First-principles data

formula & space group & system & theory & remark & result \\
\hline
near-interfacial V_O in model 2 of an amorphous SiO$_2$/InGaZnO$_4$ bilayer, both layers amorphous & - & 5.4 Å into the amorphous SiO2 from interface 1, total charge 0, reaction: Si-Si + H2O → Si-OH + H-Si & HISS & one path at one site in one model; may include a change elsewhere in the stack; not checked against measurements & forward barrier 2.71 eV; reverse barrier 2.79 eV; reaction energy (final less initial state) -0.08 eV \\
moly disilicide & I4/mmm, #139 & solute Ru atoms, rich limits set by the pure elements or spontaneous vacancies, ignoring other compounds & optB86b-vdW on r²SCAN geometries & not checked against measurements; may not be converged with the cell's size; this route is in doubt & equilibrium activation energy of diffusion as an interstitial, from its most stable site (Mo-rich) 6.68 eV; equilibrium activation energy of diffusion as an interstitial, from its most stable site (Si-rich) 8.06 eV \\
clean (100) surface of TiN & - & reaction W(CO)6 → W(CO)5* + CO* at a full inhibitor layer of butanethiol (bound by BuSH → C4H9S* + ½ H2; 5.6 per nm²), less one molecule per cell,, 1.78 nm² cell, gas at 10 Pa & transition-state theory on optB88-vdW//r²SCAN+rVV10 & not checked against measurements; a structure isn't fully relaxed; an unconfirmed saddle; other bonds change too; the product can fall back, so it assumes a further step that takes 1 s; the reference layer relaxed to a lower form; with estimated vibrations & log10 of the net rate per site in s⁻¹, ignoring competing reactions (150 °C) -29.2; log10 of the net rate per site in s⁻¹, ignoring competing reactions (250 °C) -24.8; log10 of the net rate per site in s⁻¹, ignoring competing reactions (350 °C) -23.2 \\
freestanding (100)-oriented Hf$_{0.5}$Zr$_{0.5}$O$_2$ thin film 6 cation layers thick, cut from the ferroelectric orthorhombic Pca2_1 phase & - & polar axis c, Hf and Zr in alternate planes, at -3% biaxial strain, bare & r²SCAN+rVV10 & not checked against measurements & in-plane stress along the cell's 4.89 Å edge (of the equally strained bulk crystal, positive if tensile) -12.05 GPa; in-plane stress perpendicular to the cell's 4.89 Å edge (of the equally strained bulk crystal, positive if tensile) -12.08 GPa; in-plane shear stress magnitude along the cell's 4.89 Å edge (of the equally strained bulk crystal) 0.02 GPa; surface stress along the cell's 4.89 Å edge (positive if tensile) 0.38 N/m; surface stress perpendicular to the cell's 4.89 Å edge (positive if tensile) -0.17 N/m; magnitude of the shear surface stress along the cell's 4.89 Å edge 5.02 N/m \\
bare, unpassivated (0001) surface of the α polymorph of Al$_2$O$_3$ & - & Ga atom (bonded to 3 C, and to O of the surface) of intact adsorbed GaEt3, coverage 0.73 per nm² & r²SCAN ΔSCF on r²SCAN+rVV10 geometries & not checked against measurements; at best metastable, as a reacted form is lower & core-level Ga 2p3/2 binding-energy shift (relative to Ga bonded to 3 C in gaseous GaEt3) -0.43 eV; initial-state part of the Ga 2p3/2 shift (relative to Ga bonded to 3 C in gaseous GaEt3) 0.47 eV; final-state (screening) part of the Ga 2p3/2 shift (relative to Ga bonded to 3 C in gaseous GaEt3) -0.90 eV \\
reaction AlH2(dmap)* → AlH2* + dmap* on Cu(111) & - & dmap: 1-dimethylamino-2-propoxide & optB88-vdW//rev-vdW-DF2 & the same calculation in rev-vdW-DF2 missed its lab check; only an estimate, as no saddle converged; further bonds break past the saddle & activation barrier from the adsorbed reactant 2.01 eV; energy of the transition state relative to the gas-phase reactant 0.39 eV \\
gas-phase ligand exchange Rh(cod)Cp + Al(CH3)3 → Rh(CH3)(cod) + Al(CH3)2Cp & - & cod: 1,5-cyclooctadiene & transition-state theory with Eckart tunneling on ωB97M-V//ωB97X-D3(BJ) & not checked against measurements & log10 of the rate constant in cm³ molecule⁻¹ s⁻¹ (100 °C, high-pressure limit) -30.1; log10 of the rate constant in cm³ molecule⁻¹ s⁻¹ (200 °C, high-pressure limit) -25.4; log10 of the rate constant in cm³ molecule⁻¹ s⁻¹ (300 °C, high-pressure limit) -22.9; log10 of the rate constant in cm³ molecule⁻¹ s⁻¹ (400 °C, high-pressure limit) -21.6 \\
Li1 Pt1 & P$\bar{6}$m2, #187 & (11-20) top surface, current along [0001], single crystal with fully diffuse surfaces & r²SCAN + a Boltzmann size-effect model & not checked against measurements; its bulk resistivity comes from a calculation that missed its lab check & thin-film resistivity at 295 K (5 nm thick) 50.3 μΩ cm; thin-film resistivity at 295 K (10 nm thick) 32.2 μΩ cm; thin-film resistivity at 295 K (20 nm thick) 22.1 μΩ cm \\
formation of dmap* and BH$_2$* from BH$_2$OCH(CH$_2$N(CH$_3$)$_2$)(CH$_3$)* on the (111) surface of nickel & - & dmap: 1-dimethylamino-2-propoxide & optB88-vdW//rev-vdW-DF2 & not checked against measurements & reaction energy (each species adsorbed separately) 0.37 eV \\
a-InGaZnO$_4$ model prepared by cooling at 3 K/ps & - & Zn atom (bonded to 4 O at 1.89 to 2.12 Å), defect-free, quenched sample 4 & HSE06 on r²SCAN geometries & such values missed their lab check; a learned potential made the glass; the sign means little, as η is near 1 & quadrupole coupling C_Q of ⁶⁷Zn 31.8 MHz \\
otherwise H-covered Ge(001)-2×1, with its top layer of Si & - & band of the bend of SiH bonded to two Ge (the higher in wavenumber of 2 such; one mode per cell) at the reacting site after the step Cl* + H* → HCl(g) (with both atoms from the first of two neighbouring top atoms that aren't dimerised (SiH-Cl and SiH-H); each site atom also has an outer H), 2.6 nm² cell & GGA-PBEsol & not checked against measurements; the product may have lower forms; rough, from few k-points & infrared intensity (per cell, summed over both in-plane directions) 1000 km/mol \\
the gas-phase dissociative ionization e⁻ + WEtF5 → WEtF4 + F⁺ + 2 e⁻ & - & - & r²SCAN-D4//ωB97X-D3(BJ) & not checked against measurements & thermochemical threshold energy at 0 K 22.13 eV \\